Calculated properties

Calculations on Mg on B's site next to Mg on B's site in h-BN (space group P63/mmc) (at the measured lattice, charge -2) with r²SCAN (remark: such values missed their lab check, which had only other elements) yield an initial-state B 1s binding-energy shift from the perfect crystal (one atom 2.0 Å from the defect's centre) of -1.78 eV, an initial-state B 1s binding-energy shift from the perfect crystal (one atom 2.5 Å from the defect's centre) of -1.46 eV, an initial-state B 1s binding-energy shift from the perfect crystal (one atom 2.8 Å from the defect's centre, the lower in value of 2 sorts there) of -2.88 eV, an initial-state B 1s binding-energy shift from the perfect crystal (one atom 2.8 Å from the defect's centre, the higher in value of 2 sorts there) of -2.07 eV, an initial-state B 1s binding-energy shift from the perfect crystal (one atom 3.3 Å from the defect's centre) of -1.80 eV and an initial-state B 1s binding-energy shift from the perfect crystal (one atom 3.4 Å from the defect's centre) of -1.88 eV.